methylated amorphous SiO2 (a model of SiOCH), with 2.8 Si-CH3 and 1.4 OH per nm², diethyl disulfide adsorbed, 1.45 nm² cell, gas at 10 Pa
functional: transition-state theory on HSE06-D3(BJ)//r2SCAN+rVV10
remark: not checked against measurements; one patch of a glass that a learned potential made; the slab may have a lower form
log10 θ_mol,eq (fractional, non-reactive) at 250 °C: -5.4

clean (110) facet of W, HfI4 adsorbed on a full inhibitor layer of acetylacetone (enol) (bound by Hacac → C5H7O2* + ½ H2; 2.7 per nm²), less one molecule per cell,, 1.48 nm² cell, gas at 10 Pa
functional: transition-state theory on r2SCAN+rVV10
remark: not checked against measurements; with estimated vibrations
log10 θ_mol,eq (fractional, non-reactive) at 250 °C: 0.0

bare Ru(0001), (cyclopentadienyl)tris(dimethylamido)hafnium adsorbed on a full inhibitor layer of C6H6 (bound by C6H6 → C6H6*; 2.5 per nm²), less one molecule per cell,, 1.57 nm² cell, gas at 10 Pa
functional: transition-state theory on optB88-vdW//r2SCAN+rVV10
remark: not checked against measurements; with estimated vibrations
log10 θ_mol,eq (fractional, non-reactive) at 250 °C: -5.0

a-Si3N4 slab terminated by NH2 (4.3 nm⁻²) and NH (4.3 nm⁻²), HfCl4 adsorbed on a full inhibitor layer of butylamine (bound by BuNH2 → C4H11N*; 1.7 per nm²), 1.16 nm² cell, gas at 10 Pa
functional: transition-state theory on r2SCAN+rVV10
remark: not checked against measurements; one patch of a glass that a learned potential made; the slab has a lower form; with estimated vibrations
log10 θ_mol,eq (fractional, non-reactive) at 250 °C: 0.0

OH-terminated amorphous Al2O3 (7.2 OH nm⁻²), thiophene adsorbed, 1.11 nm² cell, gas at 10 Pa
functional: transition-state theory on rev-vdW-DF2//r2SCAN+rVV10
remark: not checked against measurements; includes a surface proton's move; one patch of a glass that a learned potential made; the slab has a lower form
log10 θ_mol,eq (fractional, non-reactive) at 250 °C: -6.5

clean TiN(100) surface, H2O adsorbed on a full inhibitor layer of aniline (bound by aniline → C6H6N* + ½ H2; 4.5 per nm²), 1.78 nm² cell, gas at 10 Pa
functional: transition-state theory on optB88-vdW//r2SCAN+rVV10
remark: r2SCAN+rVV10 missed its lab check on layers' densities and losses
log10 θ_mol,eq (fractional, non-reactive) at 250 °C: -1.8

OH-terminated amorphous HfO2 (6.7 OH nm⁻²), H2 adsorbed on a full inhibitor layer of butylphosphonic acid (bound by BuPO3H2 + OH* → PC4H10O3* + H2O; 3.3 per nm²), 1.19 nm² cell, gas at 10 Pa
functional: transition-state theory on optB88-vdW//r2SCAN+rVV10
remark: r2SCAN+rVV10 missed its lab check on layers' densities and losses; one patch of a glass that a learned potential made
log10 θ_mol,eq (fractional, non-reactive) at 250 °C: -6.4

bare Mo(110), MoO2Cl2 adsorbed on a full inhibitor layer of CF3COOH (bound by CF3COOH → C2OF3* + O* + ½ H2; 3.9 per nm²), less one molecule per cell,, 1.54 nm² cell, gas at 10 Pa
functional: transition-state theory on optB88-vdW//r2SCAN+rVV10
remark: not checked against measurements; with estimated vibrations
log10 θ_mol,eq (fractional, non-reactive) at 400 °C: -0.4